Calculated properties

We ran an optimally tuned hybrid (PBE-based, with a spin-orbit correction) on tetragonal Ag₄MoO₄ in I4̄ and found that its calculated lowest direct band gap minus fundamental band gap from the optimally tuned hybrid is 0.24 eV.
We ran an optimally tuned hybrid (PBE-based, with a spin-orbit correction) on tetragonal YPO₄ and found that its calculated lowest direct band gap minus fundamental band gap from the optimally tuned hybrid is 0.17 eV.
We ran an optimally tuned hybrid (PBE-based, with a spin-orbit correction) on triclinic BaCa(O₂)₂ in P1̄ and found that its calculated lowest direct band gap minus fundamental band gap from the optimally tuned hybrid is 0.00 eV.
We ran an optimally tuned hybrid (PBE-based, with a spin-orbit correction) on orthorhombic PtGeS in Pca2₁ and found that its calculated lowest direct band gap minus fundamental band gap from the optimally tuned hybrid is 0.54 eV.
When rhombohedral Mg₃V₂O₈ in R3̄m is calculated with an optimally tuned hybrid (PBE-based), the calculated lowest direct band gap minus fundamental band gap from the optimally tuned hybrid is 0.03 eV, the short-range HFX fraction αSR (tuned) is 22.4 % and the spread of the Wannier function used for tuning is 1.02 Å².
When orthorhombic MgMoSeO₆ in P2₁2₁2 is calculated with an optimally tuned hybrid (PBE-based, with a spin-orbit correction), the calculated lowest direct band gap minus fundamental band gap from the optimally tuned hybrid is 0.04 eV.
When monoclinic KCaMoReO₈ in P2/c is calculated with an optimally tuned hybrid (PBE-based, with a spin-orbit correction), the calculated lowest direct band gap minus fundamental band gap from the optimally tuned hybrid is 0.00 eV.
We ran an optimally tuned hybrid (PBE-based, with a spin-orbit correction) on monoclinic Cs₃CuSiTe₃Se in Cm and found that its calculated lowest direct band gap minus fundamental band gap from the optimally tuned hybrid is 0.02 eV.
When orthorhombic VTcN₄H₄ in Pmma is calculated with an optimally tuned hybrid (PBE-based, with a spin-orbit correction), the calculated lowest direct band gap minus fundamental band gap from the optimally tuned hybrid is 0.33 eV.
We ran an optimally tuned hybrid (PBE-based) on AlSi4C4N in R3m and found that its calculated lowest direct band gap minus fundamental band gap from the optimally tuned hybrid is 1.35 eV, its short-range HFX fraction αSR (tuned) is 27.9 % and its spread of the Wannier function used for tuning is 1.89 Å².
We ran an optimally tuned hybrid (PBE-based) on BeSiN2 in P-4m2 and found that its calculated lowest direct band gap minus fundamental band gap from the optimally tuned hybrid is 0.21 eV, its short-range HFX fraction αSR (tuned) is 29.1 % and its spread of the Wannier function used for tuning is 1.22 Å².
We ran an optimally tuned hybrid (PBE-based, with a spin-orbit correction) on rhombohedral LuCuZn₂Te₄ in R3m and found that its calculated lowest direct band gap minus fundamental band gap from the optimally tuned hybrid is 0.41 eV.